r²SCAN+rVV10 run on an α-In2Se3-type monolayer of AlInS2Se (S-Al-Se-In-S from the bottom), the polar form is the one with its fourfold metal below, uniform polarization reversal at fixed lattice, starting with the fourfold metal below and sixfold above, s is the path length over all atoms (remark: not checked against measurements) finished: central-anion displacement above the metal mid-height at s = 2.5 Å = -0.12 Å, central-anion displacement above the metal mid-height at s = 2.87 Å = -0.22 Å, central-anion displacement above the metal mid-height at s = 3.24 Å = -0.30 Å, central-anion displacement above the metal mid-height at s = 3.58 Å = -0.37 Å, central-anion displacement above the metal mid-height at s = 3.97 Å = -0.43 Å, central-anion displacement above the metal mid-height at s = 4.33 Å = -0.46 Å